DFT results

| Crystal | Space group | Functional | K0 [GPa] |
|---|---|---|---|
| Li2H3IO6 | P6_3, no. 173 | r2SCAN+rVV10 | 58 |